Computed values

* β-ZrF4(100), ligand transfer F* + HBr → Br* + HF, which hands Br to a top Zr atom (originally bonded to 6 F), 1.54 nm² cell: r2SCAN+rVV10 Br-Zr separation at the saddle point (bond formed in the reaction) 2.83 Å, H-F separation at the saddle point (bond formed in the reaction) 1.33 Å, r(H-Br) at the TS, bond broken 1.57 Å, r(F-Zr) at the TS, bond broken 2.05 Å, lower bound on the magnitude of the transition-state imaginary frequency 380 cm⁻¹
* amorphous In-Ga-Zn oxide (In:Ga:Zn = 3:1:1), In atom (bonded to 6 O; 3.97 Å from the defect) at an O vacancy (charge 0; the missing O was bonded to 1 In and 2 Ga; nearest metals In at 1.5 Å, Ga at 1.6 Å, Ga at 2.4 Å, Zn at 2.7 Å and In at 3.4 Å): DFT (r2SCAN) (remark: such values missed their lab check, which had only other elements; a learned potential made the glass) ¹¹⁵In NMR quadrupolar coupling parameter C_Q 99 MHz, asymmetry parameter η of the electric field gradient tensor 0.35
* AlN (P63mc) with Ge on 6.25% of the Al sites (3.0×10²¹ cm⁻³), periodic array of neutral dopants, at the undoped r2SCAN lattice, no spin-orbit coupling: HSE06 on r2SCAN geometries (remark: not checked against measurements; its carriers are neither clearly free nor bound) E$_{V}$(doped) − E$_{V}$(undoped) with the host cores aligned -0.060 eV, remaining spectral weight at the top of the valence band 98 %, proportion of the VBM wavefunction residing on Ge 1.0 %, valence-band-edge spin splitting ΔE$_{v}$ (minority − majority) 0.056 eV
* single Re adatom on clean Ge(100)-p(2×2) with buckled dimers, incl. any reaction with the surface: DFT (PBEsol) (remark: the same calculation in r2SCAN+rVV10 missed its lab check; an atom lies within the surface; it reacts with the surface, and a lower structure may well be missing) energy required to remove the adatom from the surface to vacuum as a free atom 7.50 eV
* Hf at an Ni site in a-Ni$_{50}$Ta$_{50}$, mean value over the sites sampled: RPBE on r2SCAN geometries (remark: not checked against measurements; a learned potential made the glass; only 2 sites gave a value) substitution energy relative to bulk Hf and bulk Ni 1.07 eV
* aqueous-phase scission of the tin–oxygen bond in Sn(OH)$_{3}$-OSn(OH)$_{3}$ (a molecular model for SnO$_{2}$) by the HF$_{2}$⁻ ion, explicit solvation by 3 further H2O, 1 mol dm⁻³ etchant, mechanism in which the metal first coordinates the new ligand: LC-ωPBE-D3(BJ)/SMD//B3LYP-D4 (remark: this method missed its lab check; the metal has fewer neighbors than in many solids, so may react far more easily than its film; the metal may hold too few waters; ωB97M-V's barriers on metals are below measured ones; forms with a further bridge, which can be much lower, were left out) largest free energy barrier at 25 °C measured from the reactants or any preceding minimum 56.4 kJ/mol, decadic logarithm of the Eyring–Polanyi rate per bond in s⁻¹ at 25 °C with etchant at 1 mol dm⁻³ 2.9
* BaF2(111), reaction Ba* + F* + HNMe2(g) → Ba(NMe2)* + HF(g) at a top Ba atom (originally bonded to 7 F), 1.48 nm² cell: RPBE//r2SCAN+rVV10 (remark: not checked against measurements) ΔE$_{rxn}$ for the ligand-uptake step 2.60 eV
* gaseous SnH(OH)3, name: hydridotrihydroxotin: binary-encounter-Bethe (BEB) theory on G0W0 levels//ωB97X-D3(BJ) (remark: not checked against measurements) electron-impact TICS at 100 eV 9.79 Å², electron-impact TICS at 200 eV 8.13 Å², electron-impact TICS at 500 eV 4.95 Å², electron-impact TICS at 1000 eV 3.04 Å²
* the first transition state in the aqueous cleavage of the Ti-N bond of Ti(OH)3-NHTi(OH)3 (a cluster model of the oxidised surface of a nitride of Ti) by NH3, 3 further explicit waters, etchant at 1 mol/L, a path on which the metal first binds the new group; at this point: Ti-N forms: B3LYP-D4/C-PCM abs(ν$_{imag}$) 90 cm⁻¹, interatomic distance r(Ti-N) for the developing bond 2.739 Å
* diamond (carbon), substitutional Y (Y$_\text{C}$), net spin moment: 1 μB for charge 0, 0 μB for charge -1: DFT (r2SCAN) (remark: such values missed their lab check) Franck–Condon shift d$_{FC}$ in charge state 0, from the geometry of charge state -1 0.41 eV, Huang–Rhys factor S for relaxation in charge state 0 from the geometry of charge state -1 15, ħΩ (charge 0, 0/-1 configuration coordinate) 27 meV, Franck–Condon shift d$_{FC}$ in charge state -1, from the geometry of charge state 0 0.39 eV, Huang–Rhys factor S for relaxation in charge state -1 from the geometry of charge state 0 21, ħΩ (charge -1, 0/-1 configuration coordinate) 18 meV
* the aqueous cleavage of the Si-Si bond of SiH2F-SiH3 (a cluster model of silicon) by F⁻, 3 further explicit waters, etchant at 1 mol/L, associative path: DLPNO-CCSD(T)/CBS//B3LYP-D4 plus ωB97M-V/SMD solvation (remark: this method missed its lab check; the change with temperature is unreliable; rough, as its top isn't a saddle) decadic logarithm of the Eyring–Polanyi rate per bond in s⁻¹ at 80 °C with etchant at 1 mol dm⁻³ 1.9
* amorphous indium gallium zinc oxide with an atomic ratio of In:Ga:Zn = 2:1:1, Zn atom (bonded to 6 O; 3.24 Å from the defect) at an O vacancy holding one H (charge +1; as H on metal; the missing O was bonded to 1 In and 2 Ga; nearest metals Ga at 1.7 Å, Ga at 2.2 Å, In at 2.3 Å, In at 3.0 Å and Zn at 3.4 Å): LAK on r2SCAN geometries (remark: such values missed their lab check; a learned potential made the glass) zinc-67 quadrupolar coupling C_Q 9.1 MHz